Calculations on a Mg interstitial defect (Mg$_{\mathrm{i}}$) in diamond (C) ([defect] = 1×10²⁰ cm⁻³, q = -2, ignoring scattering from mobile carriers) with PBEsol (partly with r2SCAN force constants) + T-matrix and Boltzmann transport (remark: the same calculation in r2SCAN missed its lab check on dopants that give free carriers; from a small supercell, whose images affect the defect strongly) yield a k$_{L}$ (T = 200 K) of 891 W/mK, a k$_{L}$ (T = 400 K) of 358 W/mK and a k$_{L}$ (T = 600 K) of 301 W/mK.

With ωB97X-D3(BJ), we obtain for the gas-phase ligand exchange Pt(CH3)3Cp + AlCl3 → Pt(CH3)3Cl + AlCpCl2 a distance between the newly bonded Pt and Cl atoms in the first product of 2.33 Å, a MBO(Pt–Cl) for the new bond in the first product of 0.75, a Hirshfeld partial charge on the Pt atom of the first product of 0.52 e, an Al-C bond length in the second product (bond formed by the reaction) of 2.19 Å, a Mayer bond index for the Al-C bond formed in the second product of 2.18 and a Hirshfeld charge of the aluminum atom in the second product of 0.46 e.